Simulation summary

[HSE06 with spin–orbit coupling] Cu2GeS3 (space group Imm2), holes: largest ratio of power factor to scattering time at 300 K = 11 ×10¹⁰ W/(m K² s), largest ratio of power factor to scattering time at 600 K = 22 ×10¹⁰ W/(m K² s), largest ratio of power factor to scattering time at 900 K = 36 ×10¹⁰ W/(m K² s)